## amorphous InGaZnO4, H atom (of a hydroxyl; nearest O at 0.974 and 2.32 Å; its O has Ga at 1.88 Å (which has 4 O), Zn at 2.09 Å (5 O), Zn at 2.25 Å (5 O)) at interstitial H (charge +1; as a hydroxyl; nearest metals Ga at 2.4 Å, Zn at 2.5 Å, Zn at 2.7 Å, Zn at 2.8 Å and Ga at 3.0 Å)
HSE06 on r2SCAN geometries results
remark: such values missed their lab check, which had only other elements; a learned potential made the glass
²H QCC (C_Q): 0.273 MHz
ηQ: 0.05

## amorphous In-Ga-Zn oxide (In:Ga:Zn = 2:1:1), H atom (neighbours In at 1.74 Å (which has 4 O); nearest O at 2.37 and 2.73 Å) at interstitial H (charge -1; as H on metal; nearest metals In at 1.7 Å, Zn at 2.3 Å, Ga at 3.0 Å, In at 3.4 Å and In at 3.4 Å)
r²SCAN results
remark: such values missed their lab check, which had only other elements; a learned potential made the glass; usually not the lowest form at this charge
²H QCC (C_Q): 0.060 MHz
ηQ: 0.10

## amorphous multicomponent oxide with In, Ga and Zn cations in a mole ratio of 1:3:2, H atom (neighbours Zn at 1.65 Å (which has 3 O), Zn at 1.69 Å (3 O); nearest O at 2.53 and 2.63 Å) at interstitial H (charge -1; as H on metal; nearest metals Zn at 1.7 Å, Zn at 1.7 Å, Zn at 2.4 Å, Zn at 3.1 Å and In at 3.1 Å)
HSE06 on r2SCAN geometries results
remark: such values missed their lab check, which had only other elements; a learned potential made the glass; usually not the lowest form at this charge
²H QCC (C_Q): 0.088 MHz
ηQ: 0.12